First-principles data

WC predicts that Al3Cu2RhScZr2 (Amm2) (remark: doubtful: it includes the strain energy of another functional's geometry) has an energy relative to the composition-weighted average of Zr3RhCu2Al3 and Sc3RhCu2Al3 in their P-62m forms of 6.067 meV atom⁻¹.